Computed values

A Zn atom (neighbours O at 1.93, 1.98, 2.06 and 2.13 Å; nearest metal Zn at 2.80 Å; 3.3 Å from the defect) at interstitial H (charge +1; as a hydroxyl; nearest metals In at 2.5 Å, Zn at 2.6 Å, Zn at 2.8 Å, Ga at 2.9 Å and Zn at 3.2 Å) in low-density a-InGaZnO4 model with ρ = 5.53 g·cm⁻³ was studied in r²SCAN (remark: not checked against measurements; a learned potential made the glass; without the cell's charged background, about 0.2 eV higher per unit of positive charge; with the core hole its sign may differ), where its ΔE_B(Zn 1s, initial state) with respect to the pristine-film Zn average equals 0.65 eV and its Zn 1s BE shift (initial state only, same atom, defective minus pristine) equals -0.46 eV.